Computed values

rock-salt PbSe (Fm3̄m, no. 225), F atom occupying a Se lattice site (FSe) by HSE06 => d_min(F–Pb), q = +1 2.52 Å, off-center displacement of F (charge state +1) 0.79 Å